| crystal | symmetry | system | functional | remark | result |
|---|---|---|---|---|---|
| HfTiSi | P-62m | (10-10) surface, 18.0 Å film | HSE06 | - | mean density of states in a window of roughly ±0.2 eV centred on E_F 0.496 states/eV per atom |
| SrAl2Se4 | Cccm, no. 66 | indium incorporated on the aluminum sublattice (In_Al), 1 in 16 | MACE-MPA-0 (machine-learned potential) | - | substitution energy 1.07 eV |
| Bi4Sb2Se3Te6 | P3m1, no. 156 | neutral antimony antisite on the bismuth site (Sb_Bi) (site 2 of 4), 45-atom cell | r²SCAN+D3(BJ) | - | average outward movement of the atoms coordinating the defect site -0.037 Å; greatest distance moved by any host atom 0.071 Å |
| PtAg3 | Pm-3m | Sb substituting for Pt, 1 in 8 | r2SCAN | - | length of lattice vector a 4.074 Å; average distance from the impurity site to the 12 nearest atoms 2.946 Å; volume change per atom 1.666 % |
| LaRhSi2 | P2_1/m, no. 11 | - | PET-OMat-S (machine-learned potential) | without LO-TO splitting | highest optical phonon frequency at Γ 382 cm-1 |
| YZrGe(100) surface | P4/nmm, no. 129 | 4.1 Å film | vdW-DF-cx | doubtful: it includes the strain energy of another functional's geometry | surface formation energy 1.73 J m-2 |
| Cd5HgS3Te2Se | Cm | - | GLLB-SC | - | m_e* 0.10 m_0 |
| Rb3HCl2 | P-3m1, no. 164 | - | PBEsol | - | lowest q = 0 optical phonon frequency ν_opt (minus sign if imaginary) 46.47 cm-1; mean electronic dielectric constant ε_∞ 2.536; direction-averaged n(0) 1.593; Δn (n_e − n_o) 0.000 |